First-principles data

Compound; Symmetry; System; Method; Remark; Bulk modulus [GPa]; experimental value
AlCdGaSSe2Te; P1; -; PET-OMAD-S+D3(BJ) (machine-learned potential); -; 40; -
Ba2NbO6Zr; P4/mmm; -; SevenNet-l3i5 (machine-learned potential); -; 153; -
Zr3Pd2Cu; Cmmm; -; SevenNet-l3i5 (machine-learned potential); doubtful: it relaxed to a cell whose proportions differ from the given one's by over 8%; 137; -
Co2Ni3Pt; R-3m; -; MACE-MPA-0 (machine-learned potential); -; 213; -
Al2NbW5; Cmmm; -; PET-MAD-S 1.6 (machine-learned potential); -; 217; -
Al4Cu2NiRh; Immm; -; PBEsol; -; 161; -
Si2W3Zr; Fmm2; -; MACE-MPA-0 (machine-learned potential); -; 267; -
Nb7Sn; I4/mmm; -; MACE-MPA-0 (machine-learned potential); -; 178; -
LaOScSe2; P4/nmm; -; MACE-MPA-0 (machine-learned potential); -; 73; -
NbSe4W; Cm; -; GFN1-xTB (tight binding); -; 66; -
AgCu5Ni2; I4/mmm; -; SevenNet-l3i5 (machine-learned potential); -; 157; -
BeCd4MgSe4Te2; Pmm2; under 3 GPa pressure; PBEsol; -; 63; -
AlInS2; Cm; -; r²SCAN; -; 23; -
Al4HfZr; F-43m; -; PET-OMAD-S (machine-learned potential); -; 111; -
COTe; R3m; -; rVV10; -; 9; -
W2Pt3; I4/mmm; -; PET-OMAD-S (machine-learned potential); -; 286; -
P; Pm-3m; -; optB88-vdW; -; 106; bulk modulus = 95 GPa (simple cubic, powder, high-pressure phase, extrapolated to zero pressure, diamond anvil XRD)
CaNa2Se2; P-3m1; -; PET-OMAD-S (machine-learned potential); -; 34; -
Sr4CdS5; I4/m; -; PET-MAD-S 1.6 (machine-learned potential); -; 55; -
Co3Pd; Imm2; -; MACE-MPA-0 (machine-learned potential); -; 187; -
TaWIrPt5; Amm2; -; r²SCAN; -; 302; -
P2Se3; P-3m1; on the lattice of As2Se3; rev-vdW-DF2; -; 17; -
CuNi6Ru; P4/mmm; -; r²SCAN; -; 211; -
La2LuSn2; Immm; cell parameters taken from La2ScSn2; SevenNet-l3i5 (machine-learned potential); -; 56; -